Computed values

Within ωB97X-D3(BJ), the gas-phase oxidative addition Ni(PF3)3 + SiH2Cl2 → NiH(SiHCl2)(PF3)3 is found to have an atomic charge of Ni in the first reactant from Hirshfeld population analysis of -0.19 e, a Si–H bond length (reacting bond, second reactant) of 1.47 Å, a BO_Mayer(Si–H) of the reacting bond in reactant 2 of 0.94 and a Hirshfeld charge of the silicon atom in the second reactant of 0.35 e. Within ωB97X-D3(BJ), the gas-phase oxidative addition of CH4 to Ni(CO)3 to form NiH(CH3)(CO)3 is found to have an atomic charge of Ni in the first reactant from Hirshfeld population analysis of -0.04 e, a C–H bond length (reacting bond, second reactant) of 1.10 Å, a BO_Mayer(C–H) of the reacting bond in reactant 2 of 1.00 and a Hirshfeld charge of the carbon atom in the second reactant of -0.17 e. the gas-phase oxidative addition of H2 to NiCl2 to form NiH2Cl2 was studied in ωB97X-D3(BJ), where its atomic charge of Ni in the first reactant from Hirshfeld population analysis equals 0.41 e, its length of the reacting H–H bond in the second reactant equals 0.76 Å and its H-H Mayer bond order (reacting bond, second reactant) equals 1.00. Within ωB97X-D3(BJ), the gas-phase oxidative addition of SiH2Cl2 to Ni(CO)3 to form NiH(SiHCl2)(CO)3 is found to have an atomic charge of Ni in the first reactant from Hirshfeld population analysis of -0.04 e, a Si–H bond length (reacting bond, second reactant) of 1.47 Å, a BO_Mayer(Si–H) of the reacting bond in reactant 2 of 0.94 and a Hirshfeld charge of the silicon atom in the second reactant of 0.35 e. Within ωB97X-D3(BJ), the gas-phase oxidative addition of HI to Ni(PF3)3 to form NiHI(PF3)3 is found to have an atomic charge of Ni in the first reactant from Hirshfeld population analysis of -0.19 e, an I–H bond length (reacting bond, second reactant) of 1.61 Å, a BO_Mayer(I–H) of the reacting bond in reactant 2 of 0.99 and a Hirshfeld charge of the iodine atom in the second reactant of -0.06 e.